[r2SCAN meta-GGA] Li2TaVO6 (space group R3, no. 146) (remark: doubtful: it includes the strain energy of another functional's geometry): heat of formation = -2.73 eV/atom
[optB88-vdW] Ca2WMoO8 (space group C2, no. 5) (remark: doubtful: it includes the strain energy of another functional's geometry): heat of formation = -2.89 eV/atom
[PBE+U] Gd3Ir6GeSi2 (space group P6_3/mmc, no. 194): heat of formation = -0.85 eV/atom
[DFT (PBE)] Re2SSe3 (space group P-6m2) (remark: doubtful: it includes the strain energy of another functional's geometry): heat of formation = -0.07 eV/atom
[r2SCAN meta-GGA] IrCo3GeSi3 (space group R3, no. 146) (remark: doubtful: it includes the strain energy of another functional's geometry): heat of formation = -0.37 eV/atom
[r2SCAN meta-GGA] MnFe2CoNi8 (space group Pmm2, no. 25) (remark: doubtful: it includes the strain energy of another functional's geometry): heat of formation = -0.15 eV/atom
[DFT (PBE)] In5P3Sb2 (space group I-4m2): heat of formation = -0.15 eV/atom
[DFT-LDA] Na2LiScCl6 (space group Fm-3m): heat of formation = -2.02 eV/atom